1. tetragonal Zr3RuZn2 [P4/mmm, no. 123]: PBEsol mean atomic volume 17.5 Å^3/atom